DFT results

[DFT (r2SCAN)] Ni₆NbHf (0001) [P-6m2, no. 187] (remark: on the HfNi3 side of (0001), O next to Hf, H to Hf and Ni): r2SCAN E_act for H₂O_ads dissociation = 0.35 eV, H₂O dissociation TS energy (r2SCAN) = -0.615 eV
[DFT (r2SCAN)] BaGaGe [P63/mmc], (10-14) surface (remark: on (10−14), O next to Ba, H to Ba and Ge): r2SCAN E_act for H₂O_ads dissociation = 0.22 eV, H₂O dissociation TS energy (r2SCAN) = -0.576 eV
[DFT (r2SCAN)] Ti₃N₂ (01-12) [R-3c, no. 167] (remark: on (01−12), O next to Ti, H to N and Ti): r2SCAN E_act for H₂O_ads dissociation = 0.30 eV, H₂O dissociation TS energy (r2SCAN) = -0.685 eV
[DFT (r2SCAN)] MoZrN (001) [P4/nmm, no. 129] (remark: on (001), O next to Zr, H to N and Zr): r2SCAN E_act for H₂O_ads dissociation = 0.34 eV, H₂O dissociation TS energy (r2SCAN) = -0.31 eV
[DFT (r2SCAN)] PdNi₄Zr (111) [F-43m, no. 216] (remark: on the Pd side of (111), O next to Ni and Zr, H to Pd): r2SCAN E_act for H₂O_ads dissociation = 0.39 eV, H₂O dissociation TS energy (r2SCAN) = -0.318 eV
[DFT (r2SCAN)] Hf4C3 [C2/m], (31-1) surface (remark: on (31−1), O next to Hf, H to C and Hf): r2SCAN E_act for H₂O_ads dissociation = 0.15 eV, H₂O dissociation TS energy (r2SCAN) = -0.775 eV
[DFT (r2SCAN)] In₇Ba₂Ge (112) [P-4m2, no. 115] (remark: on (112), O next to Ba and In, H to Ba and Ge): r2SCAN E_act for H₂O_ads dissociation = 0.81 eV, dissociative adsorption barrier of gas-phase H₂O (r2SCAN) = 0.15 eV, H₂O dissociation TS energy (r2SCAN) = 0.152 eV
[DFT (r2SCAN)] L12 Pt₃Co (111) (remark: on (111), O next to Co, H to Pt): r2SCAN E_act for H₂O_ads dissociation = 0.97 eV, dissociative adsorption barrier of gas-phase H₂O (r2SCAN) = 0.43 eV, H₂O dissociation TS energy (r2SCAN) = 0.425 eV
[DFT (r2SCAN)] Hf₅CN₄ (10-110) [R-3m, no. 166] (remark: on (1 0 −1 10), O next to Hf, H to C and Hf): r2SCAN E_act for H₂O_ads dissociation = 0.21 eV, H₂O dissociation TS energy (r2SCAN) = -0.568 eV
[DFT (r2SCAN)] Hf₈N₅ (001) [P-4m2, no. 115] (remark: on the Hf2N side of (001), nearest to Hf): r2SCAN E_act for H₂O_ads dissociation = 0.19 eV, H₂O dissociation TS energy (r2SCAN) = -0.465 eV
[DFT (r2SCAN)] InGd (110) [P4/mmm, no. 123] (remark: on (110), nearest to Gd and In): r2SCAN E_act for H₂O_ads dissociation = 0.61 eV, H₂O dissociation TS energy (r2SCAN) = -0.26 eV
[DFT (r2SCAN)] Zn₃Mo (111) [Pm-3m, no. 221] (remark: on (111), next to Mo): r2SCAN E_act for H₂O_ads dissociation = 0.72 eV, H₂O dissociation TS energy (r2SCAN) = -0.018 eV
[DFT (r2SCAN)] La5RhSb2 [Pnma], (011) surface (remark: on (011), O next to La, H to La and Rh): r2SCAN E_act for H₂O_ads dissociation = 0.04 eV, r2SCAN dissociative adsorption energy of H₂O (adjacent fragments) = -2.28 eV
[DFT (r2SCAN)] IrZrHf (001) [Pnma, no. 62] (remark: on (001), O next to Zr, H to Ir and Zr): r2SCAN E_act for H₂O_ads dissociation = 0.18 eV, H₂O dissociation TS energy (r2SCAN) = -0.88 eV
[DFT (r2SCAN)] Ru₂YB₂ (111) [Fddd, no. 70] (remark: on (111), O next to Y, H to Ru and Y): r2SCAN E_act for H₂O_ads dissociation = 0.35 eV, H₂O dissociation TS energy (r2SCAN) = -0.777 eV
[DFT (r2SCAN)] Ti₃SbN (130) [Cmcm, no. 63] (remark: on (130), next to Ti): r2SCAN E_act for H₂O_ads dissociation = 0.26 eV, r2SCAN dissociative adsorption energy of H₂O (adjacent fragments) = -2.29 eV, H₂O dissociation TS energy (r2SCAN) = -0.53 eV
[DFT (r2SCAN)] Sc5MgGa3 [P63/mcm], (10-10) surface (remark: on the ScMgGa side of (10−10), O next to Mg and Sc, H to Ga and Sc): r2SCAN E_act for H₂O_ads dissociation = 0.17 eV, r2SCAN dissociative adsorption energy of H₂O (adjacent fragments) = -3.18 eV, H₂O dissociation TS energy (r2SCAN) = -0.809 eV
[DFT (r2SCAN)] Zr₃MgN (100) [Pm-3m, no. 221] (remark: on the Zr2N side of (100), nearest to Zr): r2SCAN E_act for H₂O_ads dissociation = 0.32 eV, H₂O dissociation TS energy (r2SCAN) = -0.405 eV
[DFT (r2SCAN)] CuS2 [Pnnm], (010) surface (remark: on (010), next to S): r2SCAN E_act for H₂O_ads dissociation = 2.26 eV, dissociative adsorption barrier of gas-phase H₂O (r2SCAN) = 1.90 eV, r2SCAN dissociative adsorption energy of H₂O (adjacent fragments) = 1.38 eV, H₂O dissociation TS energy (r2SCAN) = 1.897 eV
[DFT (r2SCAN)] InPtMg (111) [F-43m, no. 216] (remark: on the Mg side of (111), O next to Mg, H to Pt): r2SCAN E_act for H₂O_ads dissociation = 0.46 eV, r2SCAN dissociative adsorption energy of H₂O (adjacent fragments) = -0.95 eV, H₂O dissociation TS energy (r2SCAN) = -0.355 eV
[DFT (r2SCAN)] Co2GaAl [P4/mmm], (110) surface (remark: on (110), nearest to Al and Co): r2SCAN E_act for H₂O_ads dissociation = 0.50 eV, dissociative adsorption barrier of gas-phase H₂O (r2SCAN) = 0.18 eV, r2SCAN dissociative adsorption energy of H₂O (adjacent fragments) = -0.99 eV, H₂O dissociation TS energy (r2SCAN) = 0.177 eV
[DFT (r2SCAN)] Pd25Ge9 [P-3], (10-10) surface (remark: on the second side of (10−10), O next to Ge, H to Pd): r2SCAN E_act for H₂O_ads dissociation = 1.08 eV, dissociative adsorption barrier of gas-phase H₂O (r2SCAN) = 0.62 eV, r2SCAN dissociative adsorption energy of H₂O (adjacent fragments) = -0.47 eV, H₂O dissociation TS energy (r2SCAN) = 0.619 eV
[DFT (r2SCAN)] SnZr₂N (10-10) [P6₃/mmc, no. 194] (remark: on (10−10), O next to Zr, H to N and Zr): r2SCAN E_act for H₂O_ads dissociation = 0.55 eV, H₂O dissociation TS energy (r2SCAN) = -0.241 eV
[DFT (r2SCAN)] hcp hafnium (0001) [P6₃/mmc, no. 194] (remark: on (0001)): r2SCAN E_act for H₂O_ads dissociation = 0.31 eV, r2SCAN dissociative adsorption energy of H₂O (adjacent fragments) = -3.56 eV, H₂O dissociation TS energy (r2SCAN) = -0.462 eV